Simulation summary

compound; system; method; remark; forward reaction barrier [eV]; ETS − EFS [eV]; reaction energy [eV]
an O vacancy near the interface of HfO2/SiO2 on Si(110); 0.5 Å into the amorphous SiO2 from interface 1, the upper (110) face of Si against SiO2, total charge 0, reaction: Si-Si + HF → Si-F + H-Si; r2SCAN; "one path at one site in one model; not checked against measurements"; 0.22; 2.56; -2.33